First-principles data

[PET-OMAD-S (machine-learned potential)] SnSiGe₂ in #42, +1% biaxial strain parallel to (001): strain energy = 1.682 meV/atom, avg. in-plane stress (+ = tension) = 1.006 GPa
[Stillinger-Weber (force field)] Cd₄SSe₃ in #8, uniaxial [010] strain of +3%: strain energy = 6.252 meV/atom, uniaxial stress (tension positive) = 2.452 GPa
[RPBE] Ga2Al2As3Bi in Pm, +1% uniaxial strain along [100]: strain energy = 0.697 meV/atom, uniaxial stress (tension positive) = 0.826 GPa
[DFT (PBE)] Li₂NbBiO₆ in #148, +4.5% biaxial strain parallel to (0001), zero out-of-plane strain: strain energy = 34.31 meV/atom, avg. in-plane stress (+ = tension) = 9.717 GPa
[DFT (PBE)] MgCdAl₄O₈ in #216, -3% biaxial strain parallel to (001): strain energy = 12.96 meV/atom, avg. in-plane stress (+ = tension) = -6.694 GPa
[MACE-MPA-0+D3(BJ) (machine-learned potential)] α-GaPO4 in P3121, +4.5% shear strain between [1-100] and [0001]: strain energy = 3.168 meV/atom, shearing stress = 1.748 GPa
[MACE-MPA-0+D3(BJ) (machine-learned potential)] LuNbO₄ (lutetium niobate) in #13, +1.5% biaxial strain parallel to (001), zero out-of-plane strain: strain energy = 5.801 meV/atom, avg. in-plane stress (+ = tension) = 4.957 GPa
[DFT (PBE)] 2H-SiGe, +0.8% biaxial strain parallel to (101̄0): strain energy = 1.548 meV/atom, avg. in-plane stress (+ = tension) = 1.387 GPa
[DFT (PBE)] InSn in Cmme, -4.5% biaxial strain in the (100) plane, other dimensions held (remark: doubtful): strain energy = 32.83 meV/atom
[SevenNet-0 (machine-learned potential)] MnBi₂Te₄, two-dimensional (2D) nanosheet, in-plane εxx = εyy = +2%: strain energy = 4.092 meV/atom, mean normal membrane stress (tension positive) = 1.351 N/m
[MEAM (force field)] CoCu in #194, +1% biaxial strain parallel to (0001): strain energy = 2.106 meV/atom, avg. in-plane stress (+ = tension) = 2.822 GPa
[SevenNet-l3i5 (machine-learned potential)] MnFe₂Pt₄Ni₅ in #47, uniaxial [100] strain of +2%: strain energy = 2.310 meV/atom, uniaxial stress (tension positive) = 2.936 GPa